DFT results

Formula  System  Method  Remark  Energy required to remove 2 H as free atoms, with the charge staying at +2 [eV]
V_O with 2 added H near the a-HfO2/a-Al2O3 interface  at a depth of 0.1 Å in amorphous Al2O3 from interface 1  HSE06  one site in one model; a lower structure may be missing; includes a wider rearrangement of the stack; not checked against measurements  4.28
regular Si-Si bond with added 2 H near the interface of SiO2 on Si0.75Ge0.25(001) strained to Si  d_int = 1.6 Å (in Si0.75Ge0.25, from interface #1)  HSE06  one site in one model; the defect moves or rebonds away from this site; not checked against measurements  4.26